Computed values

Calculations on gaseous Mo(CO)(NH3) (name: ammine(carbonyl)molybdenum) with G0W0@ωB97X-D3(BJ)//ωB97X-D3(BJ) (remark: not checked against measurements) yield a binding energy of occupied level 7 (counted from the highest, with levels of like energy grouped) of 13.2 eV, a binding energy of occupied level 8 (counted from the highest, with levels of like energy grouped) of 13.6 eV, a binding energy of occupied level 9 (counted from the highest, with levels of like energy grouped) of 13.9 eV, a binding energy of occupied level 10 (counted from the highest, with levels of like energy grouped) of 14.3 eV, a binding energy of occupied level 11 (counted from the highest, with levels of like energy grouped) of 16.8 eV and a binding energy of occupied level 12 (counted from the highest, with levels of like energy grouped) of 18.4 eV.
With r2SCAN, we obtain for an O atom (bonded to 3 In and 1 Ga; 3.05 Å from the defect) at interstitial H (charge +1; as a hydroxyl; nearest metals In at 2.5 Å, In at 2.7 Å, In at 2.9 Å, In at 3.0 Å and In at 3.1 Å) in amorphous In-Ga oxide (In:Ga = 3:1) (remark: not checked against measurements; a learned potential made the glass; without the cell's charged background, about 0.2 eV higher per unit of positive charge; with the core hole its sign may differ) an initial-state O 1s binding-energy shift (relative to its element's mean in the defect-free film) of 0.39 eV and an initial-state O 1s binding-energy shift (relative to the same atom without the defect) of 0.03 eV.